Calculated properties

[PBEsol] Cd4Se3Te in Cm, +2.4% biaxial strain in the (100) plane: average volume per atom = 30.5 A^3/atom
[optB88-vdW] Fe5CoNi in Cm, -3% isotropic strain within the (100) plane: calculated E_g = 0.00 eV
[AM05] LaCuS3 in R-3c: electronic density of states near the Fermi level (within about 0.4 eV) = 0.415 states/eV per atom
[AM05] MnCo2Pt9 in P4/mmm: electronic density of states near the Fermi level (within about 0.4 eV) = 1.222 states/eV per atom, electron spin polarization in an energy window around E_F = -32.84 %, max. atomic spin moment m_s = 3.690 Bohr magnetons
[SevenNet-0 (machine-learned potential)] CoRu2Sb in Fm-3m: heat of formation = 0.15 eV/atom
[r2SCAN] Cr3Co in Pm-3n, -1.6% uniaxial strain along [001]: net magnetization = 0.68 μB/atom
[PBEsol] Cu2GaAsSe4 in I-4: strong-absorption edge at α = 10 × 10⁴ cm⁻¹ = 1.076 eV, reflectivity at 589 nm = 42.95 %, refractive index n (λ = 589 nm) = 3.187, extinction coefficient k at 589 nm = 2.194, refractive index n (λ = 193 nm) = 1.518, extinction coefficient k at 193 nm = 2.013
[PBEsol+SOC] PuRu in Pm-3m (remark: doubtful): electronic density of states near the Fermi level (within about 0.2 eV) = 2.433 states/eV per atom, max. atomic spin moment m_s = 4.218 Bohr magnetons, highest atom-resolved orbital moment m_L in absolute value = 1.855 Bohr magnetons
[PBEsol] Eu2Rh2Al8SiGe3 in I4mm, at 8 GPa (remark: doubtful): electron spin polarization in an energy window around E_F = 62.47 %
[rVV10] Kr in Fm-3m, pressurized to 2 GPa: average volume per atom = 34.9 A^3/atom
[HSE06] VSn2TaO8 in Immm: max. atomic spin moment m_s = 1.658 Bohr magnetons
[HSE06+D3(BJ)] WMoSSe2Te in P3m1, -2% isotropic strain within the (0001) plane: calculated E_g = 0.00 eV
[LDA] MgAl2TiO6 in P-3m1, same cell size and shape as MgAl2ZrO6: calculated E_g = 0.21 eV
[PBEsol] ZrSnS2Te2 in P-3m1 (remark: doubtful): electronic density of states near the Fermi level (within about 0.2 eV) = 0.345 states/eV per atom
[LAK] Pb2SnS3 in P-3m1: average volume per atom = 27.5 A^3/atom
[r2SCAN] Hg2CdSTe2 in I-4m2: polycrystalline shear modulus in the Voigt-Reuss-Hill approximation = 12.54 GPa, Young's modulus (Voigt–Reuss–Hill average) = 34.43 GPa, elastic stiffness constant C11 = 70.10 GPa, elastic stiffness constant C12 = 27.28 GPa, elastic stiffness constant C13 = 39.36 GPa, elastic stiffness constant C33 = 53.71 GPa
[HSE06] Zr3NbMg2C2 in P-3m1, P3m1 atomic arrangement with 0% mixed pairs (remark: doubtful: it includes the strain energy of another functional's geometry): E − E(P3m1 order, 17% unlike pairs) = -1.488 meV/atom
[MACE-MPA-0 (machine-learned potential)] Au6InO8 in Fm-3m: B_0 = 107 GPa
[PET-OMat-S+D3(BJ) (machine-learned potential)] SrPtCl6 in R-3m (remark: without LO-TO splitting): highest phonon wavenumber at q = 0 (without LO–TO splitting) = 347 1/cm
[LDA] MnIn12 in Im-3, pressurized to 3 GPa: net magnetization = 0.23 μB/atom
[PBEsol] rock-salt HfN, -1.2% uniaxial deformation along [111]: electronic density of states near the Fermi level (within about 0.2 eV) = 0.300 states/eV per atom, average Fermi velocity = 10.86 10⁵ m/s, strain-induced change in total energy = 1.795 meV/atom, longitudinal stress in uniaxial tension (+) or compression (−) = -4.029 GPa
[MACE-MPA-0 (machine-learned potential)] Co7AgNi2 in P3m1: B_0 = 173 GPa
[DD-RSH-CAM] Bi3NbO7 in C2221, +2.4% biaxial strain in the (010) plane: calculated lowest direct bandgap = 3.571 eV
[r2SCAN+D3(BJ)] Hf2VS6 in R-3, at 2 GPa: unit cell dimension a = 6.040 Å, lattice constant c = 16.72 Å, density = 5.659 g/cm^3, mean nearest-neighbour distance = 2.422 Å